Task: estimate the HSE06 result for GaIn4N5 [I-4m2].
Answer: formation energy -0.01 eV atom⁻¹

Task: estimate the r2SCAN result for Tl4H2SeSBr2 [Pm].
Answer: electron effective mass m* 0.32 mₑ

Q: What does GFN1-xTB (tight binding) give for ordered AlP₀.₂₅As₀.₅Sb₀.₂₅ [No. 82]?
A: The Hill-averaged shear modulus G_H is 27.60 GPa, the VRH Young's modulus is 73.18 GPa, the elastic constant C11 is 94.58 GPa, the elastic constant C12 is 58.74 GPa, the elastic constant C13 is 58.13 GPa and the elastic constant C33 is 91.57 GPa.

Task: estimate the optB88-vdW result for Ag₂NiZn₃ [No. 123].
Answer: formation energy -0.10 eV atom⁻¹

Q: What does r2SCAN give for ordered Mg₀.₂₅Cd₀.₇₅O [No. 215]?
A: The bulk modulus B is 112 GPa.

Task: estimate the PBEsol+DMFT result for AuIrPtTi [No. 47] (lattice fixed to that of TiIrPtNi).
Answer: largest lasting magnetic moment of any d shell in the paramagnetic regime 0.101 μ_B, highest instantaneous on-site magnetic moment of the d electrons 1.570 μ_B and quasiparticle mass renormalization 1.092

Q: What does r2SCAN give for Ag₂AlBS₄ [No. 82]?
A: The lattice parameter along the a axis is 5.589 Å, the lattice constant c is 9.549 Å, the D_calc is 4.250 g/cc, the mean nearest-neighbour (NN) spacing is 2.137 Å, the minimum distance from Al to its nearest neighbors is 2.264 Å and the maximum distance from Al to its first-shell neighbors is 2.264 Å.

Q: What does PBEsol give for CuIO₆Sr [No. 149] (+1.5% uniaxial deformation along [1-100])?
A: The lowest zone-center optical phonon frequency (negative if imaginary) is 118.0 cm⁻¹.

Task: estimate the LDA result for CoIr₂V₃ [No. 12].
Answer: N(E) within ~0.4 eV of E_F 1.149 states/eV per atom

Q: What does revTPSS give for LiNiP [No. 129] (remark: doubtful: the cell isn't fully relaxed)?
A: The volume per atom is 12.8 Å³ per atom.

Q: What does HSE06 give for ordered Ga₂.₅Al₀.₅NSb₂ [No. 156]?
A: The lowest zone-center optical phonon frequency (negative if imaginary) is -90.43 cm⁻¹.

Task: estimate the r2SCAN result for ordered CoPSe₀.₅S₀.₅ [No. 4].
Answer: formation energy -0.52 eV atom⁻¹

Task: estimate the r2SCAN result for As₂In₃Sb [No. 186].
Answer: D_calc 5.552 g/cc, mean nearest-neighbour (NN) spacing 2.679 Å, lattice parameter along the a axis 4.414 Å, lattice constant c 21.84 Å and mean bond length between the In site and its 4 nearest neighbours 2.714 Å

Q: What does PBEsol give for ordered Mg₀.₂Zn₀.₈Se [No. 160]?
A: The calculated E_g is 1.35 eV.

Q: What does revM11 give for cubic boron nitride (+3% [110]/[001] shear strain)?
A: The calculated E_g is 11.28 eV.
Measurements on unstrained BN (cubic, F-43m) find a band gap of 6.4 eV.

Task: estimate the PET-OMat-S (machine-learned potential) result for Ta5Ru [Cmmm] (+1.5% uniaxial strain along [100]) (remark: without LO-TO splitting).
Answer: ω_max(Γ) 190 cm⁻¹